Relaxed structures from a DFT study of Ge on C's site next to Mg on C's site in C (Fd-3m)

They can include metastable forms and reference structures, such as a clean host or a free molecule. Learned potentials proposed many of the starting structures, and made any amorphous part.

A periodic cell (C214GeMg, charge -2), relaxed in HSE06:
216
Lattice="0 0 10.6793 0 -10.6793 0 10.6793 0 0" pbc="T T T"
C 4.075 -6.747 0.262
C 0.435 -10.231 0.444
C 4.005 -10.232 0.433
C 7.571 -10.238 0.44
C 2.221 -8.455 0.441
C 5.813 -8.482 0.427
C 9.331 -8.467 0.444
C 0.411 -6.716 0.438
C 7.564 -6.674 0.449
C 5.774 -4.888 0.442
C 7.563 -3.112 0.444
C 4.06 -2.998 0.354
C 2.216 -1.309 0.436
C 5.801 -1.307 0.428
C 9.331 -1.326 0.447
C 9.342 -4.894 0.451
C 0.42 -3.091 0.47
Ge 2.478 -5.006 0.698
C 6.691 -9.359 1.329
C 10.212 -9.36 1.339
C 3.105 -9.35 1.325
C 4.935 -7.618 1.271
C 8.454 -7.571 1.338
C 6.673 -5.783 1.347
C 10.223 -5.781 1.341
C 8.448 -4.002 1.339
C 4.878 -3.883 1.281
C 3.096 -2.177 1.316
C 6.678 -2.21 1.331
C 10.206 -2.199 1.337
C 1.319 -0.431 1.333
C 4.895 -0.435 1.326
C 8.447 -0.444 1.335
C 1.282 -7.6 1.35
C 1.212 -3.884 1.466
C 3.76 -4.431 1.98
Mg 3.845 -6.21 2.064
C 2.213 -10.232 2.224
C 5.785 -10.234 2.22
C 9.332 -10.242 2.229
C 0.409 -8.484 2.225
C 3.993 -8.478 2.212
C 7.588 -8.483 2.23
C 9.338 -6.675 2.231
C 7.559 -4.892 2.23
C 5.784 -3.09 2.213
C 9.326 -3.106 2.234
C 0.413 -1.302 2.234
C 3.996 -1.318 2.216
C 7.56 -1.329 2.223
C 2.042 -6.747 2.294
C 5.861 -6.717 2.277
C 0.388 -4.865 2.274
C 2.134 -2.998 2.28
C 1.316 -9.356 3.122
C 8.46 -9.358 3.117
C 4.894 -9.349 3.114
C 6.718 -7.61 3.118
C 10.22 -7.569 3.124
C 8.45 -5.785 3.125
C 6.664 -4.005 3.113
C 10.193 -3.998 3.148
C 3.062 -3.883 3.097
C 1.286 -2.151 3.145
C 4.888 -2.211 3.108
C 8.442 -2.221 3.119
C 3.106 -0.435 3.115
C 6.671 -0.444 3.113
C 10.214 -0.435 3.119
C 3.051 -7.618 3.155
C 1.277 -5.791 3.151
C 5.13 -5.97 3.35
C 0.433 -10.236 4.013
C 4 -10.234 4.005
C 7.564 -10.241 4.006
C 2.208 -8.482 4.033
C 5.792 -8.474 4.011
C 9.341 -8.46 4.012
C 0.41 -6.669 4.038
C 7.58 -6.682 4.019
C 2.222 -4.888 3.994
C 5.823 -4.912 4.042
C 9.324 -4.89 4.028
C 0.426 -3.099 4.019
C 3.993 -3.09 4.003
C 7.556 -3.115 4.006
C 2.208 -1.307 4.021
C 5.78 -1.331 4
C 9.335 -1.334 4.01
C 4.057 -6.717 4.081
C 3.11 -9.359 4.911
C 6.677 -9.355 4.897
C 10.231 -9.344 4.9
C 1.324 -7.565 4.908
C 4.898 -7.61 4.937
C 8.46 -7.568 4.904
C 3.128 -5.783 4.892
C 6.715 -5.775 4.935
C 10.215 -5.785 4.918
C 1.331 -4.002 4.896
C 4.893 -4.005 4.884
C 8.449 -4.004 4.909
C 3.112 -2.21 4.898
C 6.671 -2.224 4.89
C 10.225 -2.221 4.907
C 1.328 -0.436 4.908
C 4.893 -0.444 4.891
C 8.451 -0.448 4.897
C 2.22 -10.238 5.79
C 5.787 -10.241 5.784
C 9.343 -10.237 5.788
C 0.441 -8.457 5.793
C 4.01 -8.483 5.808
C 7.567 -8.458 5.787
C 2.229 -6.674 5.784
C 5.799 -6.682 5.8
C 9.344 -6.676 5.801
C 0.443 -4.893 5.791
C 4.01 -4.892 5.778
C 7.592 -4.897 5.812
C 2.224 -3.112 5.782
C 5.786 -3.115 5.776
C 9.343 -3.113 5.793
C 0.441 -1.334 5.791
C 4.003 -1.329 5.78
C 7.564 -1.338 5.784
C 4.898 -9.358 6.68
C 1.334 -9.35 6.673
C 8.457 -9.347 6.676
C 3.119 -7.571 6.674
C 6.685 -7.568 6.68
C 10.235 -7.566 6.681
C 1.338 -5.784 6.675
C 4.905 -5.785 6.67
C 8.472 -5.785 6.692
C 3.12 -4.002 6.667
C 6.69 -4.004 6.668
C 10.239 -4.005 6.684
C 1.335 -2.225 6.676
C 4.899 -2.221 6.662
C 8.457 -2.226 6.677
C 3.115 -0.444 6.667
C 6.678 -0.448 6.671
C 10.234 -0.447 6.678
C 5.808 -4.89 7.544
C 4.014 -3.106 7.545
C 0.444 -10.237 7.565
C 4.009 -10.242 7.551
C 7.568 -10.237 7.563
C 2.224 -8.467 7.551
C 5.792 -8.46 7.56
C 9.347 -8.457 7.567
C 0.449 -6.679 7.564
C 4.011 -6.675 7.558
C 7.581 -6.676 7.563
C 2.232 -4.894 7.561
C 9.357 -4.898 7.576
C 0.451 -3.119 7.573
C 7.574 -3.113 7.563
C 2.228 -1.326 7.551
C 5.79 -1.334 7.555
C 9.347 -1.337 7.567
C 3.119 -9.36 8.431
C 1.338 -7.586 8.432
C 4.905 -7.569 8.439
C 3.122 -5.781 8.443
C 6.699 -5.785 8.435
C 4.929 -3.998 8.413
C 3.118 -2.199 8.426
C 6.687 -2.221 8.445
C 4.899 -0.435 8.434
C 6.681 -9.344 8.451
C 10.234 -9.349 8.454
C 8.461 -7.566 8.455
C 10.242 -5.785 8.462
C 1.351 -4.008 8.463
C 8.464 -4.005 8.459
C 10.239 -2.228 8.459
C 1.335 -0.445 8.451
C 8.459 -0.447 8.453
C 2.224 -10.231 9.334
C 5.793 -10.236 9.332
C 9.345 -10.237 9.343
C 0.441 -8.461 9.34
C 4.006 -8.484 9.308
C 7.573 -8.457 9.34
C 2.218 -6.716 9.31
C 5.818 -6.669 9.309
C 9.344 -6.679 9.348
C 4.055 -4.865 9.287
C 7.571 -4.893 9.342
C 2.25 -3.091 9.32
C 5.8 -3.099 9.325
C 0.447 -1.337 9.346
C 4.014 -1.302 9.312
C 7.571 -1.334 9.34
C 0.464 -4.912 9.363
C 9.353 -3.119 9.35
C 3.246 -3.884 10.111
C 4.902 -9.356 10.215
C 1.331 -9.344 10.23
C 8.453 -9.35 10.233
C 3.131 -7.6 10.181
C 6.689 -7.565 10.223
C 10.212 -7.586 10.237
C 1.297 -5.906 10.196
C 4.932 -5.791 10.176
C 8.455 -5.784 10.238
C 6.676 -4.002 10.23
C 10.243 -4.008 10.25
C 1.339 -2.221 10.238
C 4.925 -2.151 10.185
C 8.456 -2.225 10.235
C 3.113 -0.431 10.218
C 6.688 -0.436 10.227
C 10.231 -0.445 10.234

A periodic cell (C214GeMg, charge +1, net moment 1 μB), relaxed in HSE06:
216
Lattice="0 0 10.6793 0 -10.6793 0 10.6793 0 0" pbc="T T T"
C 4.053 -6.744 0.188
C 0.438 -10.243 0.442
C 4.006 -10.24 0.432
C 7.571 -10.24 0.438
C 2.219 -8.467 0.43
C 5.814 -8.486 0.406
C 9.324 -8.473 0.438
C 0.392 -6.726 0.426
C 7.568 -6.674 0.433
C 5.787 -4.885 0.435
C 9.344 -4.896 0.446
C 4.061 -3.05 0.424
C 7.572 -3.108 0.443
C 2.227 -1.331 0.445
C 5.806 -1.312 0.438
C 9.345 -1.335 0.447
C 0.45 -3.116 0.47
Ge 2.457 -5.082 0.632
C 4.945 -7.619 1.247
C 3.101 -9.36 1.32
C 6.685 -9.354 1.324
C 10.209 -9.366 1.331
C 1.263 -7.61 1.325
C 8.447 -7.567 1.329
C 6.684 -5.77 1.32
C 10.219 -5.786 1.336
C 8.456 -3.998 1.335
C 4.936 -3.921 1.333
C 3.116 -2.202 1.336
C 6.697 -2.198 1.333
C 10.228 -2.218 1.342
C 1.327 -0.446 1.335
C 4.899 -0.437 1.329
C 8.455 -0.445 1.333
C 1.272 -3.931 1.479
Mg 3.719 -6.405 1.956
C 2.213 -10.241 2.225
C 5.786 -10.231 2.218
C 9.33 -10.241 2.226
C 0.396 -8.497 2.231
C 3.988 -8.496 2.209
C 7.56 -8.454 2.218
C 5.817 -6.657 2.207
C 9.331 -6.676 2.226
C 7.568 -4.883 2.224
C 5.82 -3.067 2.225
C 9.336 -3.107 2.233
C 0.436 -1.325 2.234
C 4.007 -1.32 2.227
C 7.572 -1.321 2.225
C 0.392 -4.876 2.276
C 4.053 -4.638 2.294
C 2.204 -3.051 2.281
C 1.947 -6.803 2.353
C 1.309 -9.366 3.12
C 4.891 -9.345 3.112
C 8.444 -9.344 3.113
C 6.672 -7.56 3.11
C 10.209 -7.572 3.122
C 8.447 -5.779 3.117
C 6.69 -3.979 3.117
C 10.199 -3.996 3.146
C 1.325 -2.185 3.148
C 4.902 -2.198 3.122
C 8.453 -2.214 3.119
C 3.11 -0.438 3.119
C 6.675 -0.436 3.113
C 10.222 -0.444 3.119
C 3.029 -7.631 3.181
C 1.263 -5.775 3.16
C 4.945 -5.697 3.169
C 3.116 -3.914 3.168
C 0.429 -10.243 4.013
C 3.999 -10.232 4.006
C 7.559 -10.229 4.003
C 2.184 -8.497 4.047
C 9.327 -8.458 4.008
C 5.776 -8.446 3.996
C 0.396 -6.681 4.047
C 3.988 -6.659 4.046
C 7.56 -6.668 4.004
C 2.219 -4.88 4.017
C 5.814 -4.856 4.036
C 9.324 -4.888 4.023
C 0.434 -3.103 4.021
C 4.005 -3.062 4.046
C 7.57 -3.101 4.011
C 2.218 -1.313 4.026
C 5.788 -1.319 4.007
C 9.34 -1.332 4.01
C 3.106 -9.36 4.91
C 6.67 -9.339 4.889
C 10.222 -9.347 4.897
C 1.309 -7.57 4.916
C 4.891 -7.562 4.895
C 8.444 -7.563 4.894
C 3.101 -5.77 4.91
C 6.685 -5.774 4.904
C 10.209 -5.781 4.916
C 1.327 -3.996 4.905
C 4.897 -3.978 4.912
C 8.45 -3.998 4.905
C 3.115 -2.195 4.919
C 6.677 -2.213 4.896
C 10.229 -2.22 4.906
C 1.328 -0.441 4.907
C 4.895 -0.436 4.895
C 8.45 -0.441 4.896
C 2.217 -10.243 5.793
C 5.784 -10.229 5.779
C 9.339 -10.236 5.786
C 0.429 -8.463 5.793
C 3.999 -8.456 5.782
C 7.559 -8.453 5.779
C 2.213 -6.675 5.791
C 5.786 -6.668 5.781
C 9.33 -6.676 5.791
C 0.438 -4.892 5.793
C 4.006 -4.882 5.79
C 7.571 -4.888 5.79
C 2.224 -3.106 5.793
C 5.792 -3.1 5.79
C 9.345 -3.111 5.793
C 0.441 -1.336 5.794
C 4.005 -1.32 5.792
C 7.566 -1.33 5.786
C 1.328 -9.357 6.67
C 4.895 -9.345 6.665
C 8.45 -9.346 6.671
C 3.11 -7.569 6.667
C 6.675 -7.563 6.665
C 10.222 -7.569 6.673
C 1.327 -5.785 6.676
C 4.899 -5.779 6.666
C 8.455 -5.783 6.674
C 3.116 -3.997 6.675
C 6.687 -3.997 6.669
C 10.235 -4.004 6.683
C 1.334 -2.226 6.683
C 4.9 -2.212 6.672
C 8.458 -2.222 6.677
C 3.115 -0.445 6.675
C 6.676 -0.441 6.67
C 10.232 -0.448 6.678
C 4.005 -10.242 7.549
C 2.218 -8.476 7.542
C 5.788 -8.457 7.548
C 4.007 -6.677 7.549
C 5.806 -4.888 7.542
C 0.441 -10.244 7.565
C 7.566 -10.236 7.559
C 9.34 -8.46 7.561
C 0.436 -6.684 7.554
C 7.572 -6.675 7.551
C 2.227 -4.895 7.56
C 9.345 -4.897 7.565
C 0.451 -3.12 7.576
C 4.015 -3.104 7.552
C 7.574 -3.111 7.565
C 2.228 -1.334 7.563
C 5.791 -1.331 7.56
C 9.348 -1.338 7.568
C 3.115 -9.369 8.425
C 10.229 -9.356 8.449
C 6.677 -9.346 8.443
C 1.325 -7.598 8.414
C 4.902 -7.572 8.427
C 8.453 -7.569 8.443
C 3.116 -5.786 8.432
C 6.697 -5.783 8.428
C 10.228 -5.792 8.447
C 4.929 -3.993 8.413
C 3.123 -2.214 8.443
C 6.687 -2.219 8.449
C 4.9 -0.443 8.442
C 1.349 -4.017 8.465
C 8.464 -4.004 8.456
C 10.241 -2.231 8.461
C 1.334 -0.454 8.455
C 8.458 -0.448 8.452
C 2.224 -10.243 9.335
C 5.792 -10.24 9.329
C 9.345 -10.243 9.341
C 0.434 -8.471 9.332
C 4.005 -8.496 9.291
C 7.57 -8.461 9.33
C 2.204 -6.731 9.281
C 5.82 -6.675 9.296
C 9.336 -6.683 9.336
C 0.45 -4.92 9.346
C 4.061 -4.874 9.28
C 7.572 -4.893 9.337
C 2.251 -3.111 9.34
C 5.801 -3.103 9.332
C 0.451 -1.346 9.35
C 4.015 -1.323 9.334
C 7.574 -1.335 9.341
C 9.357 -3.121 9.351
C 3.116 -7.618 10.143
C 3.267 -3.917 10.146
C 1.327 -9.355 10.225
C 4.897 -9.362 10.207
C 8.45 -9.355 10.227
C 6.69 -7.567 10.209
C 10.199 -7.596 10.226
C 1.272 -5.929 10.161
C 4.936 -5.783 10.151
C 8.456 -5.785 10.228
C 6.682 -3.997 10.227
C 10.25 -4.018 10.247
C 1.349 -2.236 10.246
C 4.929 -2.183 10.223
C 8.464 -2.227 10.234
C 10.235 -0.454 10.233
C 3.116 -0.446 10.226
C 6.687 -0.44 10.227

A periodic cell (C214GeMg), relaxed in HSE06:
216
Lattice="0 0 10.6793 0 -10.6793 0 10.6793 0 0" pbc="T T T"
C 4.066 -6.736 0.189
C 0.437 -10.243 0.443
C 4.004 -10.239 0.432
C 7.571 -10.242 0.437
C 2.214 -8.461 0.434
C 5.816 -8.487 0.406
C 9.322 -8.476 0.437
C 0.386 -6.731 0.423
C 7.568 -6.675 0.432
C 5.791 -4.885 0.434
C 9.342 -4.897 0.446
C 4.06 -3.057 0.423
C 7.573 -3.107 0.443
C 2.227 -1.334 0.446
C 5.805 -1.313 0.437
C 9.345 -1.336 0.448
C 0.45 -3.12 0.473
Ge 2.453 -5.124 0.673
C 4.949 -7.62 1.24
C 3.1 -9.357 1.319
C 6.685 -9.356 1.322
C 10.205 -9.369 1.334
C 1.249 -7.614 1.338
C 8.446 -7.568 1.329
C 6.686 -5.77 1.319
C 10.216 -5.786 1.335
C 8.456 -3.998 1.335
C 4.944 -3.919 1.338
C 3.116 -2.207 1.335
C 6.698 -2.197 1.334
C 10.228 -2.219 1.341
C 1.328 -0.447 1.335
C 4.897 -0.437 1.329
C 8.455 -0.446 1.333
C 1.268 -3.938 1.478
Mg 3.735 -6.406 1.955
C 2.212 -10.239 2.224
C 5.785 -10.231 2.217
C 9.329 -10.243 2.224
C 0.394 -8.494 2.222
C 3.988 -8.492 2.207
C 7.56 -8.455 2.217
C 5.821 -6.658 2.207
C 9.33 -6.676 2.225
C 7.568 -4.883 2.224
C 5.824 -3.065 2.222
C 9.334 -3.106 2.234
C 0.436 -1.326 2.234
C 4.006 -1.322 2.225
C 7.572 -1.32 2.224
C 1.97 -6.736 2.285
C 0.386 -4.874 2.28
C 4.066 -4.64 2.285
C 2.203 -3.057 2.28
C 1.308 -9.362 3.117
C 4.889 -9.344 3.109
C 8.444 -9.345 3.113
C 6.673 -7.56 3.109
C 10.208 -7.572 3.121
C 8.446 -5.78 3.117
C 6.692 -3.978 3.117
C 10.196 -3.997 3.147
C 1.326 -2.187 3.147
C 4.902 -2.199 3.121
C 8.453 -2.213 3.119
C 3.109 -0.437 3.117
C 6.674 -0.435 3.113
C 10.222 -0.444 3.119
C 3.021 -7.62 3.169
C 1.249 -5.789 3.163
C 4.95 -5.691 3.169
C 3.118 -3.919 3.163
C 0.43 -10.241 4.011
C 3.998 -10.231 4.004
C 7.558 -10.229 4.002
C 2.187 -8.487 4.036
C 9.328 -8.457 4.006
C 5.775 -8.445 3.994
C 0.394 -6.673 4.043
C 3.988 -6.658 4.041
C 7.56 -6.668 4.004
C 2.214 -4.885 4.01
C 5.816 -4.857 4.036
C 9.322 -4.888 4.025
C 0.434 -3.104 4.02
C 4.002 -3.065 4.043
C 7.57 -3.1 4.011
C 2.218 -1.313 4.025
C 5.786 -1.319 4.006
C 9.34 -1.332 4.01
C 3.103 -9.356 4.905
C 6.668 -9.339 4.888
C 10.222 -9.346 4.895
C 1.308 -7.568 4.911
C 4.889 -7.56 4.893
C 8.444 -7.564 4.894
C 3.1 -5.77 4.906
C 6.685 -5.773 4.905
C 10.205 -5.785 4.918
C 1.327 -3.998 4.903
C 4.897 -3.978 4.911
C 8.449 -3.998 4.906
C 3.114 -2.197 4.918
C 6.676 -2.213 4.895
C 10.229 -2.221 4.906
C 1.327 -0.44 4.906
C 4.893 -0.435 4.894
C 8.45 -0.441 4.895
C 2.218 -10.242 5.791
C 5.782 -10.229 5.778
C 9.339 -10.236 5.785
C 0.43 -8.462 5.79
C 3.998 -8.455 5.78
C 7.558 -8.453 5.778
C 2.212 -6.675 5.788
C 5.785 -6.668 5.78
C 9.329 -6.675 5.792
C 0.437 -4.894 5.792
C 4.004 -4.883 5.788
C 7.571 -4.888 5.791
C 2.223 -3.107 5.792
C 5.791 -3.1 5.79
C 9.345 -3.112 5.793
C 0.441 -1.336 5.793
C 4.004 -1.32 5.792
C 7.566 -1.33 5.785
C 1.327 -9.357 6.669
C 4.893 -9.345 6.664
C 8.45 -9.346 6.67
C 3.109 -7.568 6.666
C 6.674 -7.564 6.664
C 10.222 -7.57 6.672
C 1.328 -5.786 6.675
C 4.897 -5.78 6.666
C 8.455 -5.784 6.674
C 3.115 -3.998 6.675
C 6.686 -3.998 6.669
C 10.236 -4.005 6.683
C 1.335 -2.227 6.683
C 4.899 -2.213 6.672
C 8.458 -2.223 6.677
C 3.114 -0.446 6.674
C 6.675 -0.441 6.67
C 10.232 -0.449 6.677
C 4.004 -10.243 7.549
C 2.218 -8.476 7.542
C 5.786 -8.457 7.547
C 7.572 -6.675 7.549
C 5.805 -4.888 7.542
C 0.441 -10.244 7.564
C 7.566 -10.236 7.559
C 9.34 -8.461 7.56
C 0.436 -6.685 7.554
C 4.006 -6.676 7.55
C 2.227 -4.897 7.562
C 9.345 -4.899 7.565
C 0.452 -3.122 7.577
C 4.014 -3.106 7.554
C 7.574 -3.112 7.564
C 2.228 -1.336 7.565
C 5.79 -1.332 7.56
C 9.348 -1.339 7.568
C 3.114 -9.369 8.425
C 10.229 -9.357 8.449
C 6.676 -9.346 8.442
C 1.326 -7.598 8.416
C 4.902 -7.572 8.427
C 8.453 -7.57 8.442
C 3.116 -5.786 8.436
C 6.698 -5.785 8.425
C 10.228 -5.792 8.448
C 4.927 -3.997 8.416
C 3.121 -2.219 8.448
C 6.686 -2.221 8.449
C 4.899 -0.444 8.442
C 1.349 -4.019 8.469
C 8.464 -4.005 8.456
C 10.242 -2.233 8.461
C 1.335 -0.455 8.456
C 8.458 -0.449 8.451
C 2.223 -10.243 9.336
C 5.791 -10.241 9.329
C 9.345 -10.244 9.34
C 0.434 -8.471 9.333
C 4.002 -8.494 9.293
C 7.57 -8.462 9.329
C 2.203 -6.731 9.285
C 5.824 -6.673 9.293
C 9.334 -6.685 9.335
C 0.45 -4.924 9.348
C 4.06 -4.874 9.285
C 7.573 -4.894 9.336
C 2.253 -3.12 9.348
C 5.801 -3.104 9.333
C 4.014 -1.326 9.335
C 7.574 -1.336 9.34
C 9.358 -3.122 9.351
C 0.452 -1.349 9.351
C 3.118 -7.614 10.148
C 4.944 -5.789 10.148
C 1.327 -9.354 10.226
C 4.897 -9.362 10.207
C 8.449 -9.357 10.226
C 6.692 -7.568 10.207
C 10.196 -7.598 10.225
C 1.267 -5.929 10.166
C 8.456 -5.786 10.226
C 6.684 -3.998 10.226
C 10.25 -4.019 10.248
C 3.259 -3.938 10.166
C 1.349 -2.241 10.248
C 4.927 -2.187 10.225
C 8.464 -2.227 10.233
C 10.236 -0.455 10.233
C 3.115 -0.447 10.226
C 6.686 -0.44 10.226

A periodic cell (C214GeMg), relaxed in HSE06:
216
Lattice="0 0 10.6793 0 -10.6793 0 10.6793 0 0" pbc="T T T"
C 4.067 -6.734 0.19
C 0.438 -10.241 0.443
C 4.006 -10.237 0.432
C 7.572 -10.239 0.438
C 2.215 -8.459 0.434
C 5.818 -8.484 0.407
C 9.323 -8.473 0.438
C 0.387 -6.729 0.423
C 7.57 -6.672 0.432
C 5.792 -4.882 0.434
C 9.344 -4.895 0.447
C 4.062 -3.054 0.423
C 7.574 -3.105 0.443
C 2.228 -1.331 0.447
C 5.806 -1.311 0.438
C 9.346 -1.334 0.448
C 0.451 -3.118 0.474
Ge 2.454 -5.121 0.673
C 4.951 -7.618 1.241
C 3.101 -9.354 1.32
C 6.687 -9.354 1.323
C 10.207 -9.367 1.334
C 1.25 -7.612 1.338
C 8.448 -7.566 1.329
C 6.688 -5.768 1.32
C 10.217 -5.784 1.336
C 8.457 -3.996 1.335
C 4.945 -3.917 1.338
C 3.117 -2.205 1.336
C 6.7 -2.194 1.334
C 10.229 -2.217 1.341
C 1.329 -0.445 1.335
C 4.899 -0.435 1.329
C 8.456 -0.444 1.334
C 1.269 -3.936 1.479
Mg 3.737 -6.404 1.955
C 2.214 -10.237 2.224
C 5.786 -10.228 2.218
C 9.331 -10.24 2.224
C 0.396 -8.492 2.222
C 3.989 -8.49 2.208
C 7.562 -8.453 2.218
C 5.823 -6.656 2.208
C 9.332 -6.674 2.226
C 7.57 -4.881 2.224
C 5.825 -3.062 2.222
C 9.336 -3.104 2.234
C 0.437 -1.323 2.234
C 4.007 -1.319 2.226
C 7.574 -1.318 2.224
C 1.971 -6.734 2.286
C 0.387 -4.871 2.28
C 4.067 -4.638 2.286
C 2.204 -3.054 2.28
C 1.309 -9.36 3.117
C 4.891 -9.341 3.109
C 8.446 -9.343 3.113
C 6.674 -7.558 3.109
C 10.209 -7.57 3.122
C 8.448 -5.777 3.118
C 6.693 -3.976 3.117
C 10.197 -3.994 3.147
C 1.328 -2.185 3.147
C 4.903 -2.197 3.122
C 8.454 -2.211 3.119
C 3.11 -0.435 3.118
C 6.676 -0.433 3.113
C 10.224 -0.442 3.119
C 3.022 -7.618 3.17
C 1.25 -5.786 3.164
C 4.951 -5.689 3.17
C 3.119 -3.917 3.164
C 0.431 -10.238 4.011
C 3.999 -10.228 4.005
C 7.56 -10.227 4.003
C 2.188 -8.484 4.036
C 9.329 -8.455 4.006
C 5.776 -8.443 3.995
C 0.396 -6.671 4.044
C 3.989 -6.656 4.041
C 7.562 -6.666 4.005
C 2.215 -4.882 4.011
C 5.818 -4.855 4.036
C 9.323 -4.886 4.025
C 0.435 -3.102 4.021
C 4.004 -3.062 4.044
C 7.572 -3.098 4.011
C 2.219 -1.311 4.025
C 5.788 -1.317 4.006
C 9.342 -1.329 4.01
C 3.104 -9.354 4.905
C 6.67 -9.337 4.888
C 10.224 -9.344 4.896
C 1.309 -7.565 4.912
C 4.891 -7.558 4.893
C 8.446 -7.561 4.895
C 3.101 -5.768 4.906
C 6.687 -5.771 4.905
C 10.207 -5.783 4.918
C 1.329 -3.996 4.904
C 4.898 -3.976 4.912
C 8.451 -3.996 4.906
C 3.116 -2.194 4.918
C 6.677 -2.211 4.896
C 10.231 -2.218 4.906
C 1.329 -0.438 4.906
C 4.894 -0.433 4.895
C 8.452 -0.439 4.896
C 2.219 -10.239 5.791
C 5.784 -10.227 5.779
C 9.34 -10.234 5.786
C 0.431 -8.459 5.79
C 3.999 -8.453 5.78
C 7.56 -8.451 5.779
C 2.214 -6.672 5.789
C 5.786 -6.666 5.78
C 9.331 -6.673 5.792
C 0.438 -4.891 5.793
C 4.006 -4.881 5.789
C 7.572 -4.886 5.791
C 2.224 -3.105 5.793
C 5.793 -3.098 5.79
C 9.346 -3.11 5.794
C 0.443 -1.334 5.794
C 4.006 -1.318 5.792
C 7.567 -1.328 5.786
C 1.329 -9.354 6.669
C 4.894 -9.343 6.664
C 8.452 -9.344 6.67
C 3.11 -7.566 6.666
C 6.676 -7.561 6.664
C 10.224 -7.567 6.673
C 1.329 -5.783 6.676
C 4.899 -5.777 6.666
C 8.456 -5.782 6.675
C 3.116 -3.996 6.676
C 6.688 -3.996 6.669
C 10.237 -4.003 6.684
C 1.336 -2.225 6.684
C 4.9 -2.211 6.673
C 8.459 -2.221 6.678
C 3.115 -0.444 6.675
C 6.677 -0.439 6.67
C 10.233 -0.447 6.678
C 4.006 -10.24 7.549
C 2.219 -8.473 7.542
C 5.788 -8.455 7.548
C 7.574 -6.673 7.549
C 5.806 -4.886 7.542
C 0.443 -10.242 7.565
C 7.567 -10.234 7.559
C 9.342 -8.458 7.56
C 0.437 -6.682 7.555
C 4.007 -6.674 7.551
C 2.228 -4.895 7.562
C 9.346 -4.896 7.565
C 0.453 -3.12 7.578
C 4.016 -3.104 7.555
C 7.575 -3.11 7.565
C 2.229 -1.334 7.565
C 5.791 -1.329 7.56
C 9.349 -1.337 7.568
C 3.116 -9.367 8.426
C 10.231 -9.354 8.449
C 6.677 -9.344 8.442
C 1.328 -7.595 8.416
C 4.903 -7.57 8.428
C 8.454 -7.567 8.442
C 3.117 -5.784 8.436
C 6.7 -5.783 8.426
C 10.229 -5.79 8.448
C 4.929 -3.994 8.416
C 3.123 -2.217 8.448
C 6.688 -2.218 8.449
C 4.9 -0.442 8.442
C 1.35 -4.017 8.47
C 8.465 -4.003 8.456
C 10.243 -2.23 8.462
C 1.336 -0.453 8.456
C 8.459 -0.447 8.452
C 2.224 -10.241 9.336
C 5.793 -10.238 9.329
C 9.346 -10.242 9.341
C 0.435 -8.469 9.333
C 4.004 -8.492 9.294
C 7.572 -8.459 9.329
C 2.204 -6.729 9.285
C 5.825 -6.671 9.294
C 9.336 -6.682 9.335
C 0.451 -4.922 9.349
C 4.062 -4.871 9.285
C 7.574 -4.891 9.336
C 2.255 -3.118 9.349
C 5.802 -3.102 9.333
C 4.016 -1.323 9.335
C 7.575 -1.334 9.341
C 9.359 -3.12 9.351
C 0.453 -1.347 9.351
C 3.119 -7.612 10.148
C 4.945 -5.786 10.148
C 1.329 -9.352 10.227
C 4.898 -9.36 10.207
C 8.451 -9.354 10.227
C 6.693 -7.565 10.207
C 10.197 -7.595 10.226
C 1.269 -5.927 10.167
C 8.457 -5.783 10.227
C 6.685 -3.996 10.227
C 10.251 -4.017 10.248
C 3.26 -3.936 10.167
C 1.35 -2.238 10.248
C 4.929 -2.185 10.226
C 8.465 -2.225 10.234
C 10.237 -0.453 10.234
C 3.116 -0.445 10.227
C 6.688 -0.438 10.227
